{"compound": "amorphous Al2O3 with 7.2 OH per nm²", "system": "surface Al atom (bonded to 5 O, and to O of the adsorbate; 1.9 Å below the adsorbate-free surface's top heavy atom) beside intact adsorbed tBuCOOH, coverage 0.90 per nm²", "method": "r²SCAN+rVV10", "remark": "one small patch, and a learned potential made the glass; the surface is metastable, as it has a lower form", "shortest bond length Al-O [Å]": 1.83, "longest bond length Al-O [Å]": 2.11, "bond length Al-O (to the adsorbate) [Å]": 1.93}